First-principles data

r²SCAN+D3(BJ) predicts that a neutral Te vacancy (next to 3 Ta) in HfTaS2Te2 [P3m1] (24-atom cell) has a density of states within about 0.4 eV of the Fermi energy of 0.327 states/eV per atom. r2SCAN meta-GGA gives nitrogen-site antimony (next to 1 P) in wurtzite-derived Zn2PN3 (on 1 of 18 sublattice sites) a substitution energy of 6.00 eV. r2SCAN meta-GGA predicts that germanium-site cadmium in kesterite copper zinc germanium sulfide (on 1 of 4 sublattice sites) has a lattice parameter along the a axis of 5.311 angstrom, a cell length c of 10.70 angstrom, an average bond length at the dopant site (4 nearest neighbors) of 2.480 angstrom and a volumetric strain based on volume per atom of 1.753 %. Stillinger-Weber (force field) gives monoclinic Cd6SSe4Te [#5] an incompressibility of 53 GPa. DFT (PBEsol) predicts that neutral antisite chlorine on the sulfur sublattice in cubic K2SCl6 [#225] (36-atom supercell, referenced to the pure elements) has an E_f of 3.12 eV. PET-MAD-S 1.6 (machine-learned potential) predicts that monoclinic Al4In4P6SbAs [#8] has a V/N of 24.3 Å3/atom. rev-vdW-DF2 predicts that indium-site tin (site 1 of 4) in monoclinic AlGaIn4Sb6 [#5] (dopant: Sn, 12.5%) has a density of states within about 0.4 eV of the Fermi energy of 0.416 states/eV per atom. HSE06 hybrid DFT gives tetragonal Au2RhSc3 [#123] a density of states within about 0.4 eV of the Fermi energy of 0.456 states/eV per atom.